Computed values

Within a learned potential, on slabs that it relaxed and DFT didn't, Zr3FeSi3 in C2/m is found to have a Wulff-averaged surface energy from slabs optimized by a machine learning interatomic potential without DFT relaxation of 2.30 J/m2, a relative area of the predominant {hkl} family on the equilibrium crystal shape (ECS), from MLIP-optimized slabs without DFT reoptimization of 11.9 %, an equilibrium morphology flatness from MLFF-optimised slabs without DFT re-optimisation of 1.02, a Wulff shape elongation (MLIP-relaxed slabs, no DFT relaxation) of 1.06 and a sphericity Ψ of the Wulff construction from slabs optimized with a machine-learned interatomic potential and not with DFT of 0.96.
Within r2SCAN+rVV10, As4CdGa2Sn in I-4, tetragonal is found to have a rigidity modulus of 35 GPa and an elastic modulus (E) of 89 GPa.
CaPtZn2 in Cmcm was studied in DFT (r2SCAN), where its rigidity modulus equals 23 GPa and its elastic modulus (E) equals 60 GPa.
Within r2SCAN+U+rVV10, Co5Te4O11Cl4 in P-1 is found to have an average volume per atom of 16.2 A^3/atom.